Calculated properties

r2SCAN+U run on Ra₄Mn₃AmO₁₂ in R3̄m finished: magnetic moment = 0.0 Bohr magnetons per atom
r2SCAN+rVV10 run on C12H12N2O5 in P-1 finished: Bader partial charge averaged over C sites = 0.23 e, Bader partial charge averaged over H sites = 0.15 e, Bader partial charge averaged over O sites = -0.83 e, Bader partial charge averaged over N sites = -0.23 e
DFT (r2SCAN) run on ordered Sr₀.₅Ca₀.₅UO₄ in R3̄m finished: absolute value of the nuclear quadrupole coupling constant of calcium = 1.40 MHz, highest NQR transition frequency for Ca = 0.299 MHz, main component Vzz of the EFG tensor at U = 22.5 ×10²¹ V/m², EFG asymmetry parameter η at the U site = 0.00
hybrid DFT (HSE06) run on Rb₆BaCl₈ in Fm3̄m finished: calculated Eg^dir = 6.46 eV, calculated Eg (with SOC) = 6.42 eV
r2SCAN+U run on Pb₂Mn₃(HPO₄)₂(PO₄)₂ in P2₁/c finished: Néel temperature = 5.7 K, magnetic transition temperature from mean-field theory (MFT) = 12 K, TCW = -10 K
DFT (r2SCAN) run on KTh₂(PO₄)₃ in C2/c finished: E_above_hull = 0.0 meV per atom, cohesive energy = 6.31 eV atom⁻¹, volumetric mass density = 5.40 g cm⁻³, SOC-corrected formation energy = -3.142 eV atom⁻¹; vs measured: KTh2(PO4)3 (monoclinic, Cc): density 5.451 g/cm³ (X-ray diffraction)
DFT (r2SCAN) run on HfZrTiIn in P4/nmm finished: main component Vzz of the EFG tensor at Hf = 3.24 ×10²¹ V/m², EFG asymmetry parameter η at the Hf site = 0.07, absolute value of the nuclear quadrupole coupling constant of hafnium = 264 MHz, highest NQR transition frequency for Hf = 56.6 MHz, main component Vzz of the EFG tensor at Zr = -8.48 ×10²¹ V/m², EFG asymmetry parameter η at the Zr site = 0.01
r2SCAN+U+rVV10 run on CsMn₂PuCl₈ in R3̄ finished: formation energy = -1.9 eV atom⁻¹